Computed values

CrVO3 (R3c); r2SCAN+U; shear elastic modulus: 106 GPa; E-modulus: 275 GPa
TiNbGe4 (F222); r²SCAN; heat of formation: -0.4 eV/atom
Ag2SiTe2Se (Cmc21); r2SCAN+rVV10; incompressibility: 49 GPa
Cs4Mg3Br2Cl8 (Cmce); r²SCAN; average volume per atom: 31 Å3/atom
CoNi8 (I4/mmm), double counting: fixed, bands: r2scan, kelvin: 600; r2SCAN+DMFT at 600 K with a fixed double counting, paramagnetic, with an assumed rate for phonons; dc resistivity ρ at T = 600 K (DMFT): 32 uOhm cm
NF3·3HF (P1); r2SCAN+rVV10; incompressibility: 11 GPa
FeAl3 (P42/mnm); HSE; BTE-calculated κ_latt in the direction of easiest heat flow at 300 K (DFT-HSE06): 11.06 W m-1 K-1; HSE06 gain in phonon thermal conductivity at 300 K on removing isotope scattering: 0.3 %
Y2Ta3Ge4 (P21/c); anisotropic Eliashberg theory in r2SCAN; anisotropic Migdal–Eliashberg critical temperature T_c calculated with r²SCAN: 0.0 K
SnGe2N4 (R-3m); r²SCAN; shear elastic modulus: 80 GPa; E-modulus: 189 GPa
CoAu2AlO4 (P-3m1); r²SCAN; average volume per atom: 11 Å3/atom
KWO3 (Pm-3m); r2SCAN+rVV10; shear elastic modulus: 140 GPa; E-modulus: 348 GPa
RuSi2 (Cmce); PBEsol, with HSE06's band energies; acoustic scattering fraction of the p-type resistivity ρ_ac/ρ (nearest 5%): 0.00 %; hole momentum relaxation time: 170 fs; hole mobility along the highest-mobility axis (full matrix elements): 1700 cm²/Vs; absolute value of the Seebeck coefficient S at p = 10¹⁸ cm⁻³ (p-type, same model): 230 μV/K; m*_DOS,h (HSE06 bands): 0.19 m₀; p-type weighted mobility μ_p(m_d*/m_0)^(3/2): 130 cm²/Vs
Ba2SrIr2O9 (P63/mmc); HSE (remark: the magnetic order is undecided); largest site-resolved magnetic moment: 1.04 μB; volume magnetization μ_0M: 0.00 T; energy advantage of parallel spin alignment over the best alternative arrangement: -35 meV per magnetic atom
TbNiSi2 (Cmcm); phonons alone in r2SCAN, at 300 K; electronic mean free path ℓ at T = 300 K calculated with r²SCAN: 8.3 nm
BiCuO2 (P21/m); r²SCAN; theoretical energy band gap: 1.1 eV
SrNi9 (P-1); r²SCAN (remark: the magnetic order is undecided); magnetic moment per atom: 0.6 μ_B/atom